DFT results

We ran r2SCAN on r2SCAN+rVV10 geometries on a surface Hf atom (bonded to 6 O, and to N of the adsorbate; 0.8 Å below the adsorbate-free surface's top heavy atom; one of 2 alike) beside intact adsorbed Hf(NMe2)4 on bare (-111) surface of monoclinic HfO2 (coverage 0.76 per nm²) and found that its ground-state partial charge on Hf from Bader analysis is 2.62 e, its final-state Bader charge of Hf, including the core-hole charge is 2.74 e and its spread of the Hf 4f7/2 initial-state shifts across like atoms (highest minus lowest) is 0.15 eV.